Computed values

LAK on r²SCAN geometries predicts that an O atom (bonded to 1 In, 1 Ga and 2 Zn at 1.88 to 2.14 Å) in non-crystalline In–Ga–Zn oxide with [In]:[Ga]:[Zn] = 1:4:1 (quenched sample no. 1, free of defects) (remark: such values missed their lab check; a learned potential made the glass) has a C_Q (e²qQ/h) of ¹⁷O of -1.04 MHz.

rev-vdW-DF2//r²SCAN+rVV10 predicts that the reaction O(g) → O(surface) on 2×1 dimer-reconstructed (100) face of Si$_{0.5}$Ge$_{0.5}$, with one Cl bonded to each dimer atom, once it has adsorbed 1.6 × 10¹⁴ O cm⁻² (1.23 nm² supercell) (remark: r2SCAN+rVV10 missed its lab check on metals; a rebuilt layer, which a real surface needn't reach; one random arrangement of the alloy) has a mean reaction energy between zero coverage and this coverage of -6.59 eV.

LAK on r²SCAN geometries predicts that an H atom (neighbours Zn at 1.68 Å (which has 3 O), Zn at 1.74 Å (4 O); nearest O at 2.38 and 2.44 Å) with the most spin in its sphere at an O vacancy holding two H (charge +1; as two H on metals; the missing O was bonded to 2 In and 2 Zn; nearest metals In at 2.0 Å, In at 2.2 Å, Zn at 2.2 Å, Zn at 2.3 Å and Ga at 3.4 Å) in low-density a-InGaZnO$_4$ (ρ = 5.24 g/cm³) (remark: a learned potential made the glass; this form is never the stable one in HSE06) has a one-third of the trace of the ¹H hyperfine tensor of 607 MHz, a principal hyperfine parameter A$_{ii}$ of ¹H (smallest in magnitude) of 606 MHz, a ¹H HFCC (intermediate-magnitude principal component) of 607 MHz and a principal value of A(¹H) with the largest magnitude of 610 MHz.

r²SCAN ΔSCF gives an O atom (of a hydroxyl; neighbours Ga at 1.88 Å (which has 5 O), In at 2.42 Å (5 O); H at 0.972 Å; 0.97 Å from the defect) at interstitial H (charge -1; as a hydroxyl; nearest metals Ga at 2.4 Å, In at 2.8 Å, In at 2.9 Å, In at 3.1 Å and Ga at 3.1 Å) in non-crystalline In–Ga–Zn oxide with [In]:[Ga]:[Zn] = 3:2:1 (remark: a learned potential made the glass; metals trap two of the electrons, and in HSE06 such forms are almost never as stable as charge +1; includes a lasting rearrangement of the glass; without the cell's charged background, about 0.2 eV higher per unit of positive charge) an E$_B$(O 1s) − ⟨E$_B$(O 1s, defect-free film)⟩ of 0.97 eV.

rev-vdW-DF2 gives the Ta(CH$_3$NCH$_2$)* ⟶ Ta* + CH$_3$NCH$_2$* dissociation on the Al-terminated (110) facet of Al$_3$Ta (remark: this method missed its lab check) an activation energy (E$_a$) relative to the adsorbed reactant state of 1.60 eV.

optB88-vdW//rev-vdW-DF2 gives the reaction RhH(PF3)4(g) + AlI3(g) + H2(g) → RhAl(s) + 4 PF3(g) + 3 HI(g) (remark: this method missed its lab check, putting depositions too far uphill) an electronic reaction energy ΔE$_r$ of 2.64 eV, a reaction free energy at 200 °C with each gas at 1 bar of -0.54 eV, a reaction free energy at 300 °C with each gas at 1 bar of -1.13 eV and a reaction free energy at 400 °C with each gas at 1 bar of -1.71 eV.

r²SCAN+rVV10 gives acetone adsorbed on bare monoclinic HfO2(-111) (coverage 0.76 per nm², intact) (remark: a bond of the surface opens) a net Bader charge of the adsorbate of -0.11 e and a vacuum level shift upon adsorption of -0.22 eV.

r²SCAN gives the intrinsic stacking fault on (111) in GaAs (space group F-43m) (with 2×10²⁰ free holes per cm³) (remark: not checked against measurements) a planar fault energy of 52.2 mJ/m².

r²SCAN predicts that vacancy-compensated Gd-doped Pca2₁ Hf$_{0.5}$Zr$_{0.5}$O$_2$, Gd on 12.5% of cation sites and vacancies on 3.12% of O sites ((111) film, +2% biaxial strain, Hf$_{14}$Zr$_{14}$Gd$_4$O$_{62}$ SQS cell, single domain, axis 1 = long axis, axis 3 ∥ P (fluorite reference)) (remark: not checked against measurements; the polar phase is strongly distorted) has an elastic modulus C11 of 220 GPa, an elastic modulus C22 of 347 GPa, an elastic modulus C33 of 356 GPa, an elastic modulus C23 of 111 GPa, an elastic modulus C13 of 62 GPa and an elastic modulus C12 of 83 GPa.

PBE0-D3(BJ)/SMD//B3LYP-D4 with 12 explicit outer waters predicts that the aqueous half-reaction [Ce(HO2)2(H2O)5]²⁺ + e⁻ ⇌ [Ce(HO2)2(H2O)5]⁺ (ligand, in any protonation state: peroxide) (remark: the method's mean absolute error on like measurements is 0.19 V) has a standard electrode potential relative to the standard hydrogen electrode (SHE) of 1.10 V.

PBE0-D4//rev-vdW-DF2 gives solid Al(C2H6Te)Br3 (C2H6Te has SMILES C[Te]C) (molecular crystal, space group Pbcm, 4 formula units per primitive cell) (remark: the same calculation in rev-vdW-DF2 missed its lab check on differences between like compounds) a sublimation energy excluding zero-point and thermal contributions of 111.5 kJ mol⁻¹, a Δ$_{sub}$H at 298 K of 106.4 kJ mol⁻¹ and a DFT-D4 dispersion term in the electronic sublimation energy of 95.1 kJ mol⁻¹.

PBE0-D3(BJ)/SMD//B3LYP-D4 predicts that the aqueous reaction H2O + [BF(OH)2(OSiH3)]⁻ → [BF(OH)3]⁻ + SiH3(OH) (un-ionized molecules at 1 M in pure water, without explicit solvation) (remark: checked against only a few measurements) has a free-energy change ΔG from reactants to products at 25 °C of 5.8 kJ mol⁻¹.